DFT results

LDA (VWN) run on V-Cu-Pd compound VCuPd2 (P4/mmm) (remark: doubtful: it includes the strain energy of another functional's geometry) finished: ΔE_mix vs. P4/mmm VCu3 and P4/mmm VPd3 = -76.35 meV/atom